La3Pt8Ag (R3m) / r²SCAN / colour CIELAB (L*): 78 / colour CIELAB (a*): 0.00 / colour CIELAB (b*): 0.00 / colour CIELAB (C*): 0.00